{"compound": "triclinic SiCO4", "space_group": "P1", "method": "PBEsol", "mean electron mass [electron masses]": 0.62}
{"compound": "rhombohedral AlInScYO6", "space_group": "R3", "method": "MACE-MPA-0 (machine-learned potential)", "elastic Debye temperature [K]": 546.2}